Computed values

crystal; system; theory; average lattice thermal conductivity at 300 K for a grain size of 20 nm (BTE, HSE06, atomic mass of one element changed) [W/mK]
β-NbON; temperature: 300, grain: 20, mass of: Nb, mass: 180.9; Boltzmann equation in the hybrid HSE06, with Nb's mass set to 180.9; 7.07